DFT (r2SCAN) run on trigonal Pd6BH3 (#157) finished: magnetic moment = 0.00 μB per atom
DFT (r2SCAN) run on FeOsAs4 (P2/m) finished: magnetic moment = 0.00 μB per atom
DFT-PBEsol run on monoclinic Y2PaTc2 (#15) finished: magnetic moment = 0.00 μB per atom
r²SCAN+rVV10 run on Sc4Te4Se (C2/m) finished: magnetic moment = 0.00 μB per atom
r²SCAN+rVV10 run on orthorhombic (SF3)(BF4) (#62) finished: magnetic moment = 0.00 μB per atom
hybrid DFT (HSE06) run on LiGaO2 (I-42d) finished: magnetic moment = 0.00 μB per atom
DFT (r2SCAN) run on tetragonal Co4IrPt (#123) finished: magnetic moment = 1.60 μB per atom
DFT (r2SCAN) run on hexagonal YCu4Zn (#187) finished: magnetic moment = 0.00 μB per atom
DFT (r2SCAN) run on tetragonal GaGe2 (#141) finished: magnetic moment = 0.00 μB per atom
r²SCAN+U run on trigonal La2Np3O8Se (#164) (remark: the magnetic order is undecided) finished: magnetic moment = 0.64 μB per atom
DFT (r2SCAN) run on CuBS2 (R3c) finished: magnetic moment = 0.00 μB per atom
hybrid DFT (HSE06) run on zinc-blende InSb (#216) finished: magnetic moment = 0.00 μB per atom
hybrid DFT (HSE06) run on hexagonal BaTiO3 finished: magnetic moment = 0.00 μB per atom
DFT (r2SCAN) run on tetragonal USi2 (remark: the magnetic order is undecided) finished: magnetic moment = 0.00 μB per atom
HSEsol run on monoclinic MgAl4Te7 (#5) finished: magnetic moment = 0.00 μB per atom
DFT (r2SCAN) run on rhombohedral Ti2B2N (#166) finished: magnetic moment = 0.00 μB per atom
r²SCAN+U run on monoclinic SrV2O4 (#14) finished: magnetic moment = 0.00 μB per atom
DFT (r2SCAN) run on YAs (P-6m2) finished: magnetic moment = 0.00 μB per atom
DFT (r2SCAN) run on triclinic Mg3Ga8Se9S6 (#1) finished: magnetic moment = 0.00 μB per atom
r²SCAN+rVV10 run on Mg2InSbTe2 (P63mc) finished: magnetic moment = 0.00 μB per atom
DFT (r2SCAN) run on rhombohedral CoTiO3 (#161) finished: magnetic moment = 0.00 μB per atom
DFT (r2SCAN) run on orthorhombic Sc3InO2 (#59) finished: magnetic moment = 0.00 μB per atom
DFT (r2SCAN) run on rhombohedral Mg2TiGeO6 (#146) finished: magnetic moment = 0.00 μB per atom
DFT (r2SCAN) run on YIr2Ge2 (P4/nmm) finished: magnetic moment = 0.00 μB per atom